## clean Mo(110) vs. hydroxylated m-ZrO2(-111) with 4.5 bridging OH/nm², initial uptake of MoCl5 after the inhibitor 3-hexyne (100 Pa; a full layer wherever it stays), partial pressure of the precursor: 10 Pa
transition-state theory on rev-vdW-DF2//r²SCAN+rVV10 (no better than guessing on published processes) results
remark: this method missed its lab check on sticking probabilities; first steps on ideal surfaces, not a film's selectivity; the limits are for a further step that takes 1 s or no time; this approach missed its lab check on selectivity; uptake on Mo(110) is rough; uptake on ZrO2 is rough
lower bound on the uptake rate on Mo(110) relative to that on ZrO2 at 250 °C, as log10: -3.0
lower bound on the uptake rate on Mo(110) relative to that on ZrO2 at 400 °C, as log10: -6.3
lower bound on the uptake rate on Mo(110) relative to that on ZrO2 at 550 °C, as log10: -8.5
upper bound of log_10(r_Mo(110)/r_ZrO2), r = uptake rate, at 250 °C: -0.1
upper bound of log_10(r_Mo(110)/r_ZrO2), r = uptake rate, at 400 °C: -0.8
upper bound of log_10(r_Mo(110)/r_ZrO2), r = uptake rate, at 550 °C: -1.4